Calculated properties

r2SCAN+rVV10 run on hydroxylated α-Al₂O₃ (0001) facet with bridge-bonded OH at a surface concentration of 15.3/nm², O atom (bonded to C and Ta; accepting 2 H bonds from O; one of 5 alike) of intact adsorbed Ta(OEt)5, adsorption density 0.73 nm⁻² finished: O-C bond distance = 1.41 angstrom, O-Ta bond distance = 1.96 angstrom, shortest HB length rHB (H to acceptor, accepted from O–H) = 1.94 angstrom, height above the topmost non-hydrogen atom of the adsorbate-free surface = 2.5 angstrom